RhAlCu6 [P4/mmm] by DFT (PBEsol) → single-crystal elastic constant C44 110.6 GPa, polycrystalline Poisson's ratio ν (Hill average) 0.347, aggregate compressional wave velocity VP 5.323 km s⁻¹, transverse wave speed cT in a polycrystalline solid 2.577 km s⁻¹, Debye temperature ΘD from the average sound velocity 376.9 K
HfZr2PbO8 (hafnium zirconium lead oxide) [I-42m] by DFT (PBEsol) → single-crystal elastic constant C44 22.94 GPa, highest Gamma-point phonon wavenumber of the calculated cell 668.2 1/cm, polycrystalline Poisson's ratio ν (Hill average) 0.373, aggregate compressional wave velocity VP 5.489 km s⁻¹, transverse wave speed cT in a polycrystalline solid 2.466 km s⁻¹, Debye temperature ΘD from the average sound velocity 366.6 K